Calculated properties

At the PBE+D3(BJ) level, ordered MoS0.75Se1.25 (P3m1, no. 156) ((0001)-plane biaxial strain: +1.6%) shows a lattice constant a of 3.281 Å, a lattice constant c of 24.82 Å, a density of 6.280 g/cm³, a mean distance to the nearest neighbour of 2.477 Å, a shortest distance from Mo to its first shell of neighbours of 2.421 Å and a longest distance from Mo to its first shell of neighbours of 2.537 Å. At the DFT-PBEsol level, PtNiGeSi (P4mm) shows a lattice constant a of 3.360 Å, a lattice constant c of 4.856 Å, a density of 10.73 g/cm³ and a mean distance to the nearest neighbour of 2.352 Å.